{"formula": "tricobalt nitride", "sg": "P6322, no. 182", "case": "N-site P (PN), 1 in 6", "xc": "HSE12", "remark": "doubtful: the cell isn't fully relaxed", "average DOS within approximately ±0.4 eV of the Fermi level [states/eV per atom]": 0.131, "spin polarisation near the Fermi level [%]": 27.67, "net spin magnetisation per cell [μ_B]": 40, "maximum spin magnetic moment on a single atom [μ_B]": 2.360}
{"formula": "Zr2TiNi9", "sg": "P4/mmm, no. 123", "xc": "DFT (PBEsol)", "remark": "doubtful: the average over energy may be far from the value at the Fermi level itself, and can even change the other way", "average DOS within approximately ±0.4 eV of the Fermi level [states/eV per atom]": 0.877}
{"formula": "Sn7Ge4Si", "sg": "P3m1, no. 156", "case": "neutral Ge monovacancy (VGe) (site 2 of 4), 36-atom cell", "xc": "DFT-LDA", "average DOS within approximately ±0.4 eV of the Fermi level [states/eV per atom]": 0.222}
{"formula": "Zr4AuIn3", "sg": "P4/mmm, no. 123", "case": "neutral Au antisite on the In site (AuIn) (site 1 of 2), 32-atom cell", "xc": "hybrid DFT (HSE06)", "average DOS within approximately ±0.4 eV of the Fermi level [states/eV per atom]": 0.557}
{"formula": "Co2Pt3Ni", "sg": "P4/mmm, no. 123", "case": "Co-site Fe (FeCo) (site 1 of 3), 25% Fe", "xc": "DFT-LDA", "average DOS within approximately ±0.4 eV of the Fermi level [states/eV per atom]": 1.266, "spin polarisation near the Fermi level [%]": -30.55, "net spin magnetisation per cell [μ_B]": 11.17, "maximum spin magnetic moment on a single atom [μ_B]": 2.779}
{"formula": "CrSi2-type niobium digermanide", "case": "neutral Ge monovacancy (VGe), 27-atom cell", "xc": "DFT (r2SCAN)", "average DOS within approximately ±0.4 eV of the Fermi level [states/eV per atom]": 0.363}
{"formula": "CaCu4In8", "sg": "C2/m, no. 12", "xc": "r2SCAN+D4", "average DOS within approximately ±0.4 eV of the Fermi level [states/eV per atom]": 0.304}
{"formula": "NbWSSe3", "sg": "Pmn21, no. 31", "case": "S-site Cl (ClS), 1 in 4", "xc": "r2SCAN+D3(BJ)", "average DOS within approximately ±0.4 eV of the Fermi level [states/eV per atom]": 0.352}
{"formula": "Sr2Pd5Au5", "sg": "Pmmm, no. 47", "xc": "SCAN+rVV10", "average DOS within approximately ±0.4 eV of the Fermi level [states/eV per atom]": 0.469}
{"formula": "Pd4NiAlP", "sg": "P4/mmm, no. 123", "xc": "r2SCAN+rVV10", "average DOS within approximately ±0.4 eV of the Fermi level [states/eV per atom]": 0.237}
{"formula": "ThIr2Ge2", "sg": "Cmme, no. 67", "xc": "r2SCAN+rVV10", "average DOS within approximately ±0.4 eV of the Fermi level [states/eV per atom]": 0.463}
{"formula": "auricupride (AuCu3)", "case": "Cu-site In (InCu), 1 in 24", "xc": "DFT (PBEsol)", "average DOS within approximately ±0.4 eV of the Fermi level [states/eV per atom]": 0.306}